Crystal & Space group & Method & Result \\
\hline
trigonal O2 Se1 Tb2 & P-3m1, No. 164 & DFT (r2SCAN) & hole mass (in the ab plane) 0.56 m_e; hole mass (along c) 4.0 m_e \\
tetragonal Cr1 Cu1 Ga1 O4 & P4122, No. 91 & hybrid DFT (HSE06) & theoretical least direct gap 3.33 eV \\